Crystal	Symmetry	Case	Method	Result
ordered Sn$_{1.5}$Ge$_{0.5}$SiN$_4$	Pm, monoclinic	+0.75% biaxial strain in the (001) plane	SevenNet-0 (machine-learned potential)	energy difference ΔE with respect to the unstrained lattice 0.816 meV/atom; average in-plane stress (tensile positive) 1.249 GPa
Mo$_3$FeN$_4$	P2/m, monoclinic	+1.5% uniaxial strain along [010]	RPBE	theoretical bandgap energy 0.0 eV